When an ordered monolayer of the sulfonic acid C4H10O3S (R-SO3H → RSO3* + ½ H2, R = butyl) on unmodified platinum (111) (molecular coverage 4.28 nm⁻², 2 per periodic cell) is calculated with optB88-vdW on rev-vdW-DF2 geometries (remark: this kind of calculation missed its lab check; such changes were mostly too negative; noisy by about 0.05 eV; includes a rearrangement of the surface), the coating-induced work function change is -1.31 eV. When a regular Si-O bond near the interface of SiO2 on 4H-SiC(11-20) (0.2 Å into the 4H-SiC from interface 1, total charge 0, reaction: Si-O + H2O → Si-OH + H-O) is calculated with RPBE (remark: one path at one site in one model; may include a change elsewhere in the stack; the products have a lower arrangement; not checked against measurements), the final-state energy relative to the isolated neutral site and gas-phase H2O is 2.44 eV. When the Co_Hf defect in polar orthorhombic HfO2 (No. 29) is calculated with HSE06 hybrid DFT (remark: the carriers may be the host's own; a charge may not be stable; a further charge may be stable; this method missed its lab check), the upper limit of the stable charge-state range is 3 e. When an O atom (in ClMoO2; bonded to Mo) of reacted MoO2Cl2 (split into ClMoO2 (on O and Y) and Cl (on Y)) on bixbyite-phase Y2O3(111) after hydroxylation, with 3.1 OH/nm² in bridging positions (at a coverage of 0.52/nm²) is calculated with r²SCAN on r²SCAN+rVV10 geometries (remark: other products may be lower), the ground-state partial charge on O from Bader analysis is -0.81 e, the Bader charge of O with the core hole (hole charge included) is -0.54 e and the gain in QTAIM electron population of the adsorbate due to the core hole (exaggerates the charge transfer) is 0.44. We ran r2SCAN meta-GGA on Ti substituting for Mo at the (114)[1-10] symmetric tilt grain boundary in C11b MoSi2 (substituting on the most compressed Mo site, one solute atom per 0.81 nm²) (remark: not checked against measurements) and found that its segregation energy relative to a substitutional site in bulk MoSi2 (negative = favorable segregation) is -0.12 eV. When a C atom (in C4H10Ga; bonded to 2 H, C and Ga; one of 2 alike) of reacted GaEt3 (split into C4H10Ga (on Al) and C2H5 (on Al)) on Al(111) (clean surface) (at a coverage of 0.91/nm²) is calculated with r²SCAN+rVV10 (remark: other products may be lower), the d_min(C–H) is 1.09 angstrom, the C-H bond length (max) is 1.10 angstrom, the bond distance R(C–C) is 1.53 angstrom, the C-Ga bond distance is 2.00 angstrom and the height along the surface normal, measured from the adsorbate-free slab's topmost heavy atom is 3.5 angstrom. When heavily phosphorus-doped GaAs (F-43m, 1.4×10²¹ dopant atoms/cm³ on 6.25% of the arsenic sites) (periodic dopants in the neutral charge state, lattice vectors of the r2SCAN-relaxed undoped host, spin-orbit effects omitted) is calculated with r2SCAN meta-GGA (remark: not checked against measurements), the folding-corrected conduction band slope dE/dk relative to the undoped band's, at the energy one electron per dopant would fill up to is 0.99, the unfolded conduction-band spectral weight at the Fermi level expected for one electron per dopant is 99 %, the fraction of conduction-band weight on phosphorus at the level one electron per dopant would fill to is 3.0 % and the percentage contribution of the replaced atom to the undoped conduction band, at the level it would fill to if each dopant gave one electron is 2.4 %. When atomic H adsorbed on Al-terminated θ-CuAl2(001) precovered with 1.1 iPr-amd per nm² (1.83 nm² cell, iPr-amd: N,N'-diisopropylacetamidinate) is calculated with rev-vdW-DF2, the q_Bader(ads) is -0.71 e, the Δφ on adsorption is 0.10 eV and the highest adsorbate normal-mode frequency (harmonic approximation) is 1680 cm⁻¹. When the removal of one surface atom as SrBr2(g) on clean TiO2-terminated tetragonal SrTiO3(001) surface after substitution of 2.5 O nm⁻² by 2 Br each (cell area 1.21 nm²) is calculated with r²SCAN+rVV10 (remark: not checked against measurements; a rebuilt layer, which a real surface needn't reach; an upper bound), the energy cost of removal at the easiest site found, with any ligands abstracted from the surface is 4.40 eV. When the reaction Sn-O + HCl → Sn-Cl + H-O of one molecule with one Sn-O bond in amorphous phase of SnO2 (attack at the Sn of one SnO5 unit, 2.07 Å bond taken as typical, leaving O shared by 3 Sn at 113° and 128° to this bond) is calculated with PBE0-D3(BJ) on r²SCAN+rVV10 geometries (remark: a learned potential made the glass; the molecule falls apart with no barrier; the attacked bond doesn't fully break), the calculated supercell band gap at Γ in the product state is 2.74 eV. When an O atom (neighbours Ga at 1.87 Å (which has 5 O), Ga at 1.89 Å (4 O), Zn at 2.00 Å (4 O), In at 2.24 Å (6 O)) in InGaZnO4 (amorphous, quench rate = 3 K/ps) (quenched sample no. 8, free of defects, convolved with a 1 eV broadening function, energies calibrated on the observed peak of ZnO) is calculated with r²SCAN with half a core hole (remark: such values missed their lab check; a learned potential made the glass), the rising-edge energy at 0.25 Mb in the O K-edge absorption spectrum is 533.08 eV, the centre of gravity of the oxygen K-edge X-ray absorption spectrum over 528–548 eV is 539.34 eV, the O K-edge XAS peak position (1st of 3 peaks) is 535.2 eV, the position of the 2nd of 3 oxygen K-edge absorption peaks is 537.9 eV and the O K-edge absorption peak energy (3rd of 3 peaks) is 543.8 eV. We ran r²SCAN+rVV10 on rescaled rev-vdW-DF2 geometries on Pd in place of one Nb atom 4.1 Å below the Si-terminated NbSi2(10-12) surface (remark: the same calculation in rev-vdW-DF2 missed its lab check on pure metals) and found that its substitution energy of Pd for Nb relative to bulk Pd and bulk Nb is 1.98 eV. We ran r2SCAN meta-GGA on Zn2SnO4 (P4122) with Sb on 3.12% of the Zn sites (7.7×10²⁰ cm⁻³) (periodic array of neutral dopants, site beside 4 O, at the undoped r2SCAN lattice, site symmetry 2) (remark: not checked against measurements) and found that its mean nearest-neighbour distance of antimony is 2.125 angstrom, its shortest nearest-neighbour bond length at the antimony atom is 2.072 angstrom, its longest Sb nearest-neighbor bond length is 2.178 angstrom, its Sb off-centering distance is 0.04 angstrom, its mean nearest-neighbour distance at the substitution site in the pristine host is 1.994 angstrom and its average relative change in lattice parameter for an unconstrained cell is 0.432 %. When the oxidation of the In–P bond in the InP cluster model In(OH)2(H2O)-PH2 by H2O2 in aqueous solution (6 more waters included explicitly, 1 mol dm⁻³ etchant, oxidation proceeds stepwise) is calculated with LC-ωPBE-D3(BJ)/SMD//B3LYP-D4 (remark: this method missed its lab check; the metal has fewer neighbors than in many solids, so may react far more easily than its film; the metal may hold too few waters; ωB97M-V's barriers on metals are below measured ones), the overall free-energy barrier ΔG‡ (25 °C, largest climb from the reactants or any earlier minimum) is 149.1 kJ mol⁻¹ and the per-bond log10 TST rate (rate in s⁻¹) for 1 M etchant at T = 25 °C is -13.3. We ran DD-r²SCAN on a nearest-neighbor Cl_C–Ti_Si pair in 4H-SiC (No. 186) (global-minimum configuration found for each charge state) (remark: the spin is unsure; not checked against measurements) and found that its (+2/+1) charge transition level above the VBM is 2.28 eV, its linear pressure coefficient of ε(+2/+1) − E_VBM is 9 meV/GPa and its linear pressure coefficient of E_CBM − ε(+2/+1) is -6 meV/GPa. We ran DFT (PBEsol) on interstitial hydrogen at the (310)[001] Σ5 symmetric tilt grain boundary of fluorite NiSi2 (area per solute atom of 0.92 nm²) (remark: not checked against measurements; the fracture surfaces are metastable; the cut leaves faces that lie above the crystal's plain ones) and found that its Δ(2γ_int) per solute atom in the Rice-Wang model, solute at its most stable site on either fracture surface (negative = embrittling) is -1.06 eV. We ran harmonic transition-state theory on RPBE//rev-vdW-DF2 on the reaction Ti(CH3)2Cp2* → Ti(CH2)(CH3)Cp2* + H* on Si-terminated C54-TiSi2(111) precovered with 8.8 Si per nm² (1.82 nm² cell) (remark: the search may have missed a lower arrangement of the layer; only an estimate, as no saddle converged; may be too fast, as any rise to the separated fragments isn't counted) and found that its log₁₀ of the surface reaction probability per collision from the gas phase at 300 °C is -14.8. We ran r2SCAN meta-GGA on K migration by the vacancy mechanism in RuTi (Pm-3m) (on Ru's site, paired with a vacancy of Ru) (remark: this method missed its lab check) and found that its diffusion activation energy at constant vacancy concentration is 3.53 eV. When the Pt(CH3)2···HBr precursor complex on the gas-phase oxidative-addition pathway to PtH(CH3)2Br (spin multiplicity 1) is calculated with PBE0-D3(BJ)//ωB97X-D3(BJ) (remark: not checked against measurements), the enthalpy relative to the separated reactants at 298 K is -41.0 kJ mol⁻¹. When the reaction Ti(CH3CH(CH3)O)3* → TiO(CH3CH(CH3)O)2* + CH3CHCH3* on N/Ti-terminated TiN(100) is calculated with r²SCAN+rVV10//rev-vdW-DF2 (remark: the same calculation in rev-vdW-DF2 missed its lab check), the ETS − EIS, with the adsorbed reactant as initial state is 0.75 eV. We ran HSE06 hybrid DFT on migration of the magnesium interstitial in cubic ZnS (path: the lowest for long-range travel, charge +2) (remark: not checked against measurements) and found that its migration barrier is 0.92 eV. We ran r²SCAN+rVV10 on wurtzite GaN with 4.17% Cr on the cation sublattice (no applied stress, one SQS realization with cell contents Ga46Cr2N48) and found that its mean atomic charge of Ga from Bader analysis is 1.67 e, its mean atomic charge of Cr from Bader analysis is 1.60 e and its mean atomic charge of N from Bader analysis is -1.66 e. When hydrogen interstitial (H_i) in amorphous In-Y oxide with In:Y = 5:1 is calculated with r2SCAN meta-GGA (remark: a learned potential made the glass; not checked against measurements), the standard deviation over sites of the lowest single-hop barrier for proton transfer to another O, charge +1 is 0.25 eV. We ran r2SCAN meta-GGA on a knocked-on phosphorus atom in GaP (No. 216) (primary knock-on atom with 4 bonds to Ga, initial kinetic energy 20.6 eV, directed along [-0.08 -1 -0.75], 33° from head-on with a bonded neighbor, aimed 0.6 Å wide of the P atom 3.8 Å ahead, one 144-atom simulation at 0 K) (remark: not checked against measurements) and found that its E_stored (relaxed defect configuration) is 7.32 eV.